Mg2ScSn3 (Cmmm), (100) surface, 9.0 Å film / DFT (PBEsol) / density of electronic states g(E) within roughly 0.2 eV on either side of the Fermi level 0.552 states/eV per atom